[PBEsol] CeTi2Ge2Sb (#99) (remark: doubtful: it includes the strain energy of another functional's geometry): formation energy = -0.44 eV per atom
[PBE0] InGaAl2P4 (#156): computed band gap = 2.63 eV